According to rev-vdW-DF2, S_Ni in NiSi(111) (Ni/Si-terminated, site depth 0.5 Å) (cell edges b₀ < a₀ < c₀, S sits off the site in the optimized structure) (remark: metastable, as the impurity lies lower away from the site) has a height of S above the clean surface's top atoms of 0.83 Å, a displacement of S from the lattice site of 1.75 Å, a distance from S to the nearest Si of 2.25 Å, a Bader charge of S of -1.16 e and a largest displacement of a host atom of 0.52 Å. According to RPBE on rescaled rev-vdW-DF2 geometries, Sb in place of one Ru atom 4.2 Å below the Ru(0001) surface (remark: the same calculation in rev-vdW-DF2 missed its lab check on pure metals) has a substitution energy (Sb taken from gaseous SbH3 minus 3/2 H2, Ru returned to solid Ru) of -0.04 eV. At the r2SCAN+rVV10 level, a full inhibitor layer of butanethiol (bound by BuSH → C4H9S* + H*) on unpassivated a-HfO₂ slab without adsorbates (in-plane cell area 1.19 nm², areal density of 0.8 molecules/nm²) (remark: one more molecule would fit; one patch of a glass that a learned potential made) shows a mean length of the S-Hf bonds to the surface of 2.49 Å, a mean Bader charge of a molecule's largest adsorbed fragment of -0.57 e and a change in the cell's dipole moment from the uninhibited surface (positive if its positive end points outward) of 0.12 e Å. According to PBE0-D3(BJ), gaseous [Mo(OEt)4]2 (remark: a ground state's spin is unsure) has a shortest Mo-O distance (centre to ligand) of 1.885 Å, a longest Mo-O distance (centre to ligand) of 2.211 Å, an intrinsic atomic orbital charge on the central Mo of 1.56 e, a Bader charge on the central Mo of 2.27 e and a distance between the two central atoms of 3.313 Å. At the transition-state theory on r2SCAN+rVV10 level, the reaction O-[C6H11]* + MoCl5 → O-MoCl4* + [C6H11]Cl at a full inhibitor layer of 3-hexyne (bound by hexyne + H* → C6H11*; 2.7 per nm²) on amorphous MoO₃ surface bearing 4.1 OH groups per square nanometer, a model of the native oxide on Mo metal (1.46 nm² periodic slab, gas held at 10 Pa) (remark: not checked against measurements; a structure isn't fully relaxed; from a constrained structure, not a true saddle; one patch of a glass that a learned potential made; with estimated vibrations) shows a log10 of the prefactor of the reaction from the adsorbed state in s⁻¹ (400 °C) of 13.2 and a log10 of the rate constant of the reaction from the adsorbed state in s⁻¹ (400 °C) of -7.4. At the harmonic transition-state theory on optB88-vdW//rev-vdW-DF2 level, CH₃CH₂I* → CH₂CH₂I* + H* on Ir(111) (remark: the same calculation in rev-vdW-DF2 missed its lab check on barriers; further bonds break past the saddle) shows a log10 of the forward rate constant in s⁻¹ (200 °C) of 11.2, a log10 of the forward rate constant in s⁻¹ (300 °C) of 11.5, a log10 of the forward rate constant in s⁻¹ (400 °C) of 11.7, a log10 of the backward rate constant in s⁻¹ (300 °C, per site at unit coverages) of 10.4 and a log10 of the reaction probability per collision from the gas (300 °C) of 0.0. At the PBE0-D3(BJ)//ωB97X-D3(BJ) level, HfS → Hf + S (gas phase) (remark: not checked against measurements; includes a large, rough spin-orbit shift; an atom's spin-orbit lowering may be too small) shows a bond dissociation energy at 0 K of 5.94 eV. At the r2SCAN meta-GGA level, substitutional B on the Si site paired with the C self-interstitial (B(Si)–Cᵢ) in 4H-SiC (4H polytype, charge +1, Cs symmetry, local vibrational mode: the 4th highest of 5, mostly of atoms other than the defect's C and B, in a phonon gap) shows a share of the mode's kinetic energy (on a C 1.47 Å from the defect's C) of 0.30, a share of the mode's kinetic energy (on a C 1.48 Å from the defect's C) of 0.26, a share of the mode's kinetic energy (on a C 1.57 Å from the defect's B, the higher in share of 2 such) of 0.03 and a share of the mode's kinetic energy (on a C 1.57 Å from the defect's B, the lower in share of 2 such) of 0.02. According to r2SCAN meta-GGA, an hcp Re bicrystal boundary of symmetric tilt type, GB plane (303̄2), tilt axis [12̄10] has a shortest Re-Re distance of 2.45 Å. According to r2SCAN meta-GGA, an O atom (bonded to 3 Ga; 3.05 Å from the defect) at an O vacancy holding two H (charge +2; as one H on metal and a hydroxyl; the missing O was bonded to 4 Ga; nearest metals Ga at 1.8 Å, Ga at 2.1 Å, Ga at 2.2 Å, Ga at 2.4 Å and Ga at 3.3 Å) in amorphous Ga₂O₃ (a-Ga₂O₃) (remark: such values missed their lab check; a learned potential made the glass) has a quadrupole coupling C_Q of ¹⁷O of 5.19 MHz and a field-gradient asymmetry η of 0.19. At the r2SCAN+rVV10//rev-vdW-DF2 level, an adlayer of CH on Si/Ti-terminated Ti5Si3(0001) (1.44 nm² cell) (remark: not checked against measurements; the surface itself rearranges; run without spin, with rev-vdW-DF2's change with spin added; the program warned about an electronic state) shows a mean formation energy per adsorbate (9.7 per nm², against CH4(g) and H2(g)) of 1.29 eV. At the DFT (PBEsol) level, rock-salt Ga₀.₇₅Sc₀.₂₅N doped with 8.33 at.% B (cation basis) (σ = 0, single SQS configuration, Ga₃₂Sc₁₂B₄N₄₈) (remark: not checked against measurements) shows a lattice constant a of 4.349 Å. At the r2SCAN with HSE06 band edges level, substitutional Co on the Zn site (CoZn) in ZnO (zinc oxide) (remark: less sure for a partly filled d or f shell; the host's gap may be too narrow; this method missed its lab check) shows a transition level above valence band (+1/0) of 1.44 eV and a transition level below conduction band (+1/0) of 1.11 eV. At the B2GP-PLYP-D3(BJ)//ωB97X-D3(BJ) level, CCl⁻ formation by electron attachment to gas-phase CFCl with loss of a neutral fluorine atom (remark: not checked against measurements) shows a thermochemical threshold energy at 0 K of 3.66 eV. According to HSE06 on r2SCAN geometries, an O atom (bonded to 1 In, 1 Ga and 1 Zn; 2.75 Å from the defect) at interstitial H (charge +1; as a hydroxyl; nearest metals Zn at 2.5 Å, Zn at 2.6 Å, In at 2.6 Å, In at 2.6 Å and In at 2.8 Å) in a-InGaZnO (In:Ga:Zn = 5:1:6) (remark: such values missed their lab check; a learned potential made the glass) has a quadrupole coupling C_Q of ¹⁷O of 4.25 MHz. At the r2SCAN meta-GGA level, substitutional Hf on the In site paired with the O self-interstitial (Hf(In)–Oᵢ) in bixbyite In₂O₃ (Ia3̄, cubic) (charge state +1, at the In site coordinated by 6 O at 2.13–2.23 Å) (remark: such values missed their lab check) shows an initial-state O 1s binding-energy shift from the perfect crystal (one atom 3.1 Å from the defect's centre) of 0.43 eV, an initial-state O 1s binding-energy shift from the perfect crystal (one atom 3.5 Å from the defect's centre) of 0.38 eV, an initial-state O 1s binding-energy shift from the perfect crystal (mean over 2 atoms 3.6 Å from the defect's centre) of 0.27 eV, an initial-state O 1s binding-energy shift from the perfect crystal (one atom 4.0 Å from the defect's centre) of 0.52 eV and an initial-state O 1s binding-energy shift from the perfect crystal (one atom 5.2 Å from the defect's centre) of 0.44 eV.